Hf0.5Zr0.5O2 (polar orthorhombic Pca2₁) doped with Sr on 3.12% of the cation sublattice and charge-balanced by vacancies on 1.56% of O sites, (111) film at 0% biaxial strain, one quasi-random Zr16Hf15SrO63 cell, uniform polarization reversal with the polar and spacer layers swapping roles by r²SCAN+rVV10 -> mean travel of the anions relative to the cations 0.537 Å, effective charge of an anion over its travel -1.96 e
Si2N2O (amorphous, surface groups per nm²: 1.7 NH2, 3.4 OH, 3.4 NH), etch step (*NH)2(*O)Si(OH) + HF(g) → (*NH)2SiF(OH) + *OH (HF breaking the Si-O back bond), at the Si that starts bonded to O at 1.62, O at 1.66, N at 1.70 and N at 1.73 Å, whose 1.66 Å bond breaks, 1.18 nm² cell by rev-vdW-DF2//r²SCAN+rVV10 (remark: not checked against measurements; one patch of a glass that a learned potential made; one site of one small amorphous model; the surface is metastable, as it has a lower form) -> adsorption energy before reaction (negative if bound) -0.86 eV
the aqueous cleavage of the Si-O bond of Si(OH)2F-OSi(OH)3 (a cluster model of SiO2) by F⁻, 2 further explicit waters, etchant at 1 mol/L, associative path by LC-ωPBE-D3(BJ)/SMD//B3LYP-D4 (remark: this method missed its lab check) -> Gibbs energy of the reactant complex relative to the separated reactants (25 °C) -16.2 kJ/mol, Gibbs energy of the first transition state relative to the separated reactants (Si-F forms, 25 °C) 3.2 kJ/mol, Gibbs energy of the intermediate relative to the separated reactants (adduct, 25 °C) -17.3 kJ/mol, Gibbs energy of the second transition state relative to the separated reactants (Si-O breaks, 25 °C) 47.9 kJ/mol, Gibbs energy of the product complex relative to the separated reactants (25 °C) -10.3 kJ/mol
hexagonal La2O3 (P-3m1), Hf on La's site next to N on O's site, charge 0, on the O site with 4 La at 2.37 to 2.45 Å, atom: Hf with 1 N at 1.96 Å and 3 O at 2.02 Å, part of the defect by PBEsol ΔSCF on r²SCAN geometries (remark: such values missed their lab check, which had only other elements; the frozen core may make Hf's shifts 10 to 20% too large) -> core-level Hf 4f binding-energy shift (relative to Hf on La's site at charge +1) -0.63 eV
HfO2 (Pca2_1, No. 29), magnesium-for-hafnium substitution, net spin 0 μB at charge 0 and 1 μB at charge -1 by HISS + one-dimensional multiphonon theory with HSE06 coupling (remark: one charge is never the lowest (negative U); the carrier changes its orbital on the way; one vibration describes it poorly; other routes probably dominate; such values missed their lab check badly, and real capture can be far faster) -> direct multiphonon capture cross-section at 300 K (hole capture at charge -1) 4e-22 cm²
aqueous cleavage of the Si-H bond of Si-H on the dimer of a nine-atom cage cut from Si(100) and capped with H (a cluster model of silicon) by OH⁻ with N(CH3)4⁺, 3 further explicit waters, etchant at 1 mol/L, its parts already together, associative path by ωB97M-V/SMD//B3LYP-D4 (remark: this method missed its lab check; the change with temperature is unreliable) -> Gibbs energy barrier at 80 °C (largest rise from the reactants or any minimum reached first) 76.5 kJ/mol, log10 of the Eyring rate per bond in s⁻¹ (80 °C, 1 mol/L of preassociated etchant) 1.6
CH3CH2O adsorbed on Rh(111) precovered with 1.9 (EtCp) per nm², 1.57 nm² cell by optB88-vdW//rev-vdW-DF2 (remark: the same calculation in rev-vdW-DF2 missed its lab check on clean surfaces) -> formation energy (against CH4(g), H2O(g) and H2(g)) 1.28 eV
Si(100)-(2×1):H with one H on each dimer atom, etch step I(g) → I (on its neighbour Si and a further Si), with the surface's Si-Si parted (the first reaction of I• near the Si-Si back bond of (*Si)2(*SiH)SiI), 1.18 nm² cell by HSE06-D3(BJ)//r²SCAN+rVV10 (remark: not checked against measurements; without the halogen atom's spin-orbit coupling) -> reaction energy (from the separated reactants to the product) -0.51 eV